First-principles data

Task: estimate the HSE06 on r²SCAN geometries result for P63mc GaN containing 1.2×10²¹ cm⁻³ of Ge_N substitutional defects (2.78% of N sites) (without spin-orbit coupling, periodic arrangement of neutral dopant atoms, undoped bulk r2SCAN cell dimensions) (remark: not checked against measurements).
Answer: computed mean energy of the lowest minority-spin Ge p level in the gap (above the valence band edge) 1.14 eV, computed bottom of the lowest minority-spin Ge p level in the gap (above the valence band edge) 0.98 eV, computed top of the lowest minority-spin Ge p level in the gap (above the valence band edge) 1.25 eV, filling of the lowest minority-spin Ge p level in the gap 100 % and share on Ge of the lowest minority-spin Ge p level in the gap 32 %